DFT results

formula  symmetry  system  method  remark  log₁₀(N_vac/N_host) for a trapped P fraction of 0.5 at T = 100 °C  log₁₀(N_vac/N_host) for a trapped P fraction of 0.5 at T = 400 °C  log₁₀(N_vac/N_host) for a trapped P fraction of 0.5 at T = 800 °C
Ta  Im-3m, cubic  one phosphorus atom captured by a single vacancy  r2SCAN meta-GGA  not checked against measurements  -52.1  -29.3  -18.7
Ti2AlC  P63/mmc  P trapped at a vacancy of C  r2SCAN meta-GGA  not checked against measurements  -23.2  -12.7  -7.9